{"formula": "NaGaSn7", "sg": "#215", "xc": "r2SCAN+rVV10", "formation energy [eV per atom]": -0.1}
{"formula": "PtTiF7", "sg": "#5", "xc": "r2SCAN+rVV10", "density [g/cm³]": 5.19, "energy above competing phases [meV/atom]": 32, "cohesive energy [eV/atom]": 4.52}
{"formula": "AlZrMoS5", "sg": "R-3m", "xc": "r2SCAN+rVV10", "formation energy [eV per atom]": -1.3}
{"formula": "Ti2AuGa", "sg": "#63", "xc": "r²SCAN", "formation energy [eV per atom]": -0.5}